compound  symmetry  system  method  result
GeSiN2O  P2_1  (100) slab, film thickness 9.6 Å  PBEsol  electron affinity 3.90 eV
Hf2VRe3  P6_3/mmc  -  LDA  calculated band gap 0.00 eV
FePCl  Pmn2_1  S_Cl, 12.5% S doping  RPBE  calculated maximum bandgap in the neighbourhood of the Fermi energy 0.345 eV; calculated E_gap (HOMO-LUMO) 0.345 eV
Mg3CdCu8  P-4m2  Cu_Mg^{0} (next to 12 Cu and 4 Mg), supercell of 24 atoms  r²SCAN  density of states within about 0.4 eV of the Fermi energy 0.356 states/eV per atom
W2Mo2SSe7  P3m1  -  LDA  calculated maximum bandgap in the neighbourhood of the Fermi energy 0.581 eV; calculated E_gap (HOMO-LUMO) 0.581 eV
PbSb2O6-type calcium metaantimonate  -  (11-20) slab, film thickness 5.3 Å  PBE+D3  electron affinity 5.39 eV
CeAsS  P4/nmm  -  CHGNet 0.3.0 (machine-learned potential)  atomic volume 21.9 Å³ per atom
ZrTi2Cr2N5  R3m  -  PBEsol  density of states within about 0.4 eV of the Fermi energy 0.463 states/eV per atom; DOS spin polarization near EF 19.74 %; largest local spin magnetic moment μ_spin 1.971 Bohr magnetons
W2MoSi6  C222  (001) surface, 19.8 Å film  PBE  E_vac − EF 4.36 eV
Ga5As4Sb  Cm  -  PBEsol  unit-cell parameter a 13.47 angstrom; b 4.067 angstrom; unit-cell parameter c 9.956 angstrom
CrCoCu  Imm2  -  LDA  density of states within about 0.2 eV of the Fermi energy 0.972 states/eV per atom; mean Fermi speed 2.436 10⁵ m/s
Mg4H2O5  P-3m1  two-dimensional crystal, 1 monolayer  LDA  ionization potential (IP) 3.86 eV